First-principles data

r2SCAN + T-matrix and Boltzmann transport run on AlSb in F-43m, P on Al's site, charge +1, 1 unpaired electron, no free-carrier scattering, 1e20 defects/cm³ (remark: this method missed its lab check on dopants that give free carriers; the defect's scattering is probably a little low; leaves out scattering by the defect's spin or reorientation) finished: mean phonon-defect scattering rate (0.5 THz) = 0.18 ns⁻¹, mean phonon-defect scattering rate (1 THz) = 4.6 ns⁻¹, mean phonon-defect scattering rate (1.5 THz) = 75 ns⁻¹, mean phonon-defect scattering rate (2 THz) = 57 ns⁻¹, mean phonon-defect scattering rate (3 THz) = 35 ns⁻¹
PBEsol (partly with r2SCAN force constants) + T-matrix and Boltzmann transport run on ZnInGaO4 in R3m, No. 160, substitutional Gd on the Zn site, ordered model, charge +1, no free-carrier scattering, 1e20 defects/cm³ (remark: the same calculation in r2SCAN missed its lab check on dopants that give free carriers; the defect's scattering is probably a little low; the real, disordered material conducts heat much less well) finished: mean phonon-defect scattering rate (0.5 THz) = 0.11 ns⁻¹, mean phonon-defect scattering rate (1 THz) = 2.8 ns⁻¹, mean phonon-defect scattering rate (1.5 THz) = 43 ns⁻¹, mean phonon-defect scattering rate (2 THz) = 150 ns⁻¹, mean phonon-defect scattering rate (3 THz) = 71 ns⁻¹, mean phonon-defect scattering rate (4 THz) = 46 ns⁻¹